Calculations on CH3C* → CH2C* + H* on Mo(110) with harmonic transition-state theory on rev-vdW-DF2 (remark: this method missed its lab check on barriers) yield a log10 of the forward rate constant in s⁻¹ (200 °C) of 8.0, a log10 of the forward rate constant in s⁻¹ (300 °C) of 8.7, a log10 of the forward rate constant in s⁻¹ (400 °C) of 9.3 and a log10 of the backward rate constant in s⁻¹ (300 °C, per site at unit coverages) of 7.1. With harmonic transition-state theory on r²SCAN+rVV10//rev-vdW-DF2, we obtain for the reaction Ir(C2H4)2(acac)* → Ir(C2H4)(acac)* + C2H4* on Ir(111) (acac: acetylacetonate) (remark: the same calculation in rev-vdW-DF2 missed its lab check on barriers; it probably has a faster way to split; DFT didn't follow the whole path) a log10 of the forward rate constant in s⁻¹ (200 °C) of 9.0, a log10 of the forward rate constant in s⁻¹ (300 °C) of 9.6, a log10 of the forward rate constant in s⁻¹ (400 °C) of 10.1, a log10 of the backward rate constant in s⁻¹ (300 °C, per site at unit coverages) of 1.1 and a log10 of the reaction probability per collision from the gas (300 °C) of 0.0. With harmonic transition-state theory on optB88-vdW//rev-vdW-DF2, we obtain for RhCl(PF3)2(a) → RhCl(PF3)(a) + PF3(a) on chlorine-precovered rhodium (111) at 6.4 Cl nm⁻² (A = 1.57 nm²) (remark: the same calculation in rev-vdW-DF2 missed its lab check on clean surfaces' barriers; the saddle has no imaginary mode on a rigid slab; the saddle is mainly another motion than the bond's breaking; may be too fast, as any rise to the separated fragments isn't counted) a log10 of the forward rate constant in s⁻¹ (200 °C) of 0.5, a log10 of the forward rate constant in s⁻¹ (300 °C) of 2.7 and a log10 of the forward rate constant in s⁻¹ (400 °C) of 4.3. Calculations on the reaction Ru(C6H6)(chd)* → Ru(cyclo[CCHCHCHCHCH])(chd)* + H* on Ru(0001) precovered with 3.8 NH per nm² (1.59 nm² cell, chd: 1,3-cyclohexadiene) with harmonic transition-state theory on rev-vdW-DF2 (remark: this method missed its lab check on clean surfaces' barriers; may be too fast, as any rise to the separated fragments isn't counted) yield a log10 of the forward rate constant in s⁻¹ (200 °C) of 5.9, a log10 of the forward rate constant in s⁻¹ (300 °C) of 7.2 and a log10 of the forward rate constant in s⁻¹ (400 °C) of 8.1. With harmonic transition-state theory on RPBE//rev-vdW-DF2, we obtain for *SiHF → *SiH + *F on C54-TiSi2(111) (Si-terminated) (remark: the surface itself rearranges) a log10 of the forward rate constant in s⁻¹ (200 °C) of 1.6, a log10 of the forward rate constant in s⁻¹ (300 °C) of 3.4, a log10 of the forward rate constant in s⁻¹ (400 °C) of 4.8 and a log10 of the backward rate constant in s⁻¹ (300 °C, per site at unit coverages) of 6.2.